Calculations on L12-ordered Au₃Cu with r²SCAN (remark: not checked against measurements) yield a share of the projected density of states at the Fermi level (Cu s orbitals) of 7 %, a share of the projected density of states at the Fermi level (Cu p orbitals) of 6 %, a share of the projected density of states at the Fermi level (Cu d orbitals) of 8 %, a share of the projected density of states at the Fermi level (Au s orbitals) of 34 %, a share of the projected density of states at the Fermi level (Au p orbitals) of 16 % and a share of the projected density of states at the Fermi level (Au d orbitals) of 30 %.